Ba<sub>2</sub>O<sub>6</sub>ScTi (Fm-3m, cubic) | r²SCAN (remark: doubtful: two programs disagree under PBEsol) | magnetic moment 0.10 μB/atom